Calculated properties

Within WC, Cu₂SeSiTe₂ (space group Cmc2₁) (remark: doubtful: it includes the strain energy of another functional's geometry) is found to have a ΔHf of 0.01 eV per atom. The (110) surface of Bi₂SnZn (space group I4̄2d) (t_film = 6.9 Å) was studied in r²SCAN, where its vacuum work function equals 4.43 eV. Within PET-OMat-S (machine-learned potential), Ce substituting for La in MgLa2Si2 (space group P4/mbm) (1 in 12) is found to have a ΔE_sub of 0.26 eV. Within r²SCAN, the (112̄0) surface of ordered CdS₀.₂Se₀.₂Te₀.₆ (space group R3m) (t_film = 8.9 Å) is found to have an average nearest-neighbor distance of 2.653 Å, a film thickness t from the outermost nuclear positions of 7.602 Å and a minimum distance between any two atoms of 2.484 Å.